We ran r²SCAN on tetragonal Y2Ge2SCl in P4/nmm and found that its calculated energy band gap is 0.0 eV.

When triclinic Ca15BeZrO3(SeO3)15 in P1 is calculated with r2SCANh, the calculated energy band gap is 5.0 eV.

We ran r2SCAN+rVV10 on monoclinic KMg2Al2SbTe4 in C2 and found that its calculated energy band gap is 2.4 eV.

When orthorhombic Ba2PdS2F2 in Cmcm is calculated with G0W0 with spin-orbit coupling, the calculated energy band gap is 1.9 eV.

When triclinic Bi16Ge2Si10O47(O2) in P1 is calculated with HSEsol, the calculated energy band gap is 5.0 eV.

When monoclinic Na4CuCl5 in C2/m is calculated with r²SCAN, the calculated energy band gap is 3.6 eV.

When orthorhombic Al3SbTe2Se in Cmc21 is calculated with HSE, the calculated energy band gap is 2.2 eV.

When tetragonal Ti2Ir2SnTe in I-42d is calculated with r²SCAN, the calculated energy band gap is 1.0 eV.

When monoclinic BaBeSiO2F4 in P21 is calculated with HSE, the calculated energy band gap is 7.6 eV.

We ran HSE06+D3 on orthorhombic TlIn2O3(OH)3 in Pnma and found that its calculated energy band gap is 2.9 eV.

We ran HSE on PbIn16Se7S16 in C2 and found that its calculated energy band gap is 1.9 eV.

When InPF6 in R-3 is calculated with HSE, the calculated energy band gap is 5.8 eV.

We ran r²SCAN on hexagonal Sc3GeN2 in P63/mmc and found that its calculated energy band gap is 0.0 eV.

We ran HSE on monoclinic Mg5Zn2O7 in C2/m and found that its calculated energy band gap is 4.6 eV.

When Nd2O3 in P-3m1 is calculated with r²SCAN (remark: 4f levels left out), the calculated energy band gap is 4.2 eV. In the lab, it shows a band gap of 4.7 eV.

We ran HSE on monoclinic LaAsO3 in P21/c and found that its calculated energy band gap is 5.0 eV.